{"formula": "CsMoO3F", "sg": "P4bm", "xc": "r2SCAN+rVV10", "ΔEf [eV/atom]": -2.50}
{"formula": "ScHf3N5", "sg": "Cm", "xc": "DFT-r2SCAN", "ΔEf [eV/atom]": -1.94}
{"formula": "In2Se2S", "sg": "Cc", "xc": "r2SCAN+rVV10", "ΔEf [eV/atom]": -0.67}
{"formula": "Bi2CrSbS6", "sg": "P2_1/c", "xc": "r2SCAN+rVV10", "ΔEf [eV/atom]": -0.53}
{"formula": "VCu2Bi", "sg": "P4_2/mmc", "xc": "r2SCAN+rVV10", "ΔEf [eV/atom]": 0.27}
{"formula": "TiMo2Si", "sg": "P4_2/mmc", "xc": "DFT-r2SCAN", "ΔEf [eV/atom]": -0.46}
{"formula": "Ag2CuSbO4", "sg": "P-1", "xc": "r2SCAN+rVV10", "ΔEf [eV/atom]": -0.84}
{"formula": "Zn3Be2O5", "sg": "C2", "xc": "DFT-r2SCAN", "ΔEf [eV/atom]": -2.12}
{"formula": "YZrIrO6", "sg": "P2_1/c", "xc": "DFT-r2SCAN", "ΔEf [eV/atom]": -2.60}
{"formula": "Li2BeO2", "sg": "P2", "xc": "DFT-r2SCAN", "ΔEf [eV/atom]": -2.33}
{"formula": "Mg3Ta2N4", "sg": "P2/m", "xc": "DFT-r2SCAN", "ΔEf [eV/atom]": -1.17}
{"formula": "Mg2AsN3", "sg": "Cmc21", "xc": "DFT-r2SCAN", "ΔEf [eV/atom]": -0.66}